ruthenium thermal ALD on the Ru(0001) surface by alternating Ru(Me-amd)2(CO)2 and H2 pulses, doses: 10 Pa for 2 s then 100 Pa for 10 s, with 5 s purges, Me-amd: N,N'-dimethylacetamidinate by a mean-field microkinetic model on rev-vdW-DF2 (worse than guessing on published processes) (remark: this model missed its lab check; the model has no sink for the precursor's carbon, so any that stays limits growth; no growth of Ru, with solid C favoured; that may be false, as this functional puts deposition too far uphill) → net Ru loading per cycle at T = 100 °C 0.00 atoms/nm²
thermal ALD of RuSi on Ru/Si-terminated CsCl-type RuSi(110) from Ru(EtCp)2, then SiH3CH3, doses: 10 Pa for 2 s then 100 Pa for 10 s, with 5 s purges by a mean-field microkinetic model on r²SCAN+rVV10//rev-vdW-DF2 (worse than guessing on published processes) (remark: this model missed its lab check; growth from the precursor alone may be false; the model has no sink for the precursor's carbon, so any that stays limits growth; no growth of RuSi, with solid C favoured; that may be false, as this functional puts deposition too far uphill) → net Ru loading per cycle at T = 100 °C 0.00 atoms/nm², net Si loading per cycle at T = 100 °C 0.00 atoms/nm²